Simulation summary

According to PBE0@PBE, ordered Ba0.5Ca0.5WO4 [I-4, #82] (at 15 GPa) has a calculated energy band gap of 6.6 eV.
According to PBEsol, Sr2BiTaO6 [Amm2, #38] (at 3 GPa) has a length of lattice vector a of 8.076 Å, a b lattice parameter of 6.198 Å, a crystal density of 7.054 g/cm³, an average nearest-neighbour interatomic distance of 2.077 Å, a shortest Bi–X distance (X in the first shell) of 2.201 Å and a volume change of -6.000 %.
At the PET-OMat-S (machine-learned potential) level, Cs2Pt [P63/mmc] shows an average volume per atom of 41 A^3/atom.
At the rev-vdW-DF2 level, TiPbS2Se2 [P3m1] (-0.75% biaxial strain in the (0001) plane) shows a density of electronic states g(E) within roughly 0.2 eV on either side of the Fermi level of 0.329 states/eV per atom.